LAK predicts that NbTa8Zr (space group P-1) (remark: doubtful: it includes the strain energy of another functional's geometry) has an excess enthalpy over a mechanical mixture of I4/m Ta4Nb and I4/m Ta4Zr of 15.22 meV per atom.